Simulation summary

CeCu2Ge2 in I4/mmm by DFT-r2SCAN -> largest local magnetic moment (spin contribution) 0.745 μB; vs expt.: ordered moment = 0.74 μB (ThCr2Si2 type, for Ce)
Co$_{2}$NiRuSi$_{4}$ in #166, ε_[11$\bar{2}$0] = -1.2%, uniaxial by MACE-MPA-0 (machine-learned potential) -> volume per atom 11 Å³/atom